{"compound": "reaction RuCp(CO)2* → Ru(CO)2* + (Cp)* on Ru(10-15)", "method": "rev-vdW-DF2", "TS Ru···C distance (bond cleavage) [Å]": 2.61, "magnitude of the imaginary vibrational wavenumber at the saddle point, slab kept rigid [cm^-1]": 79, "q_ads(TS), net Bader charge [e]": -0.83, "zero-point vibrational energy correction to the forward reaction barrier [eV]": 0.02}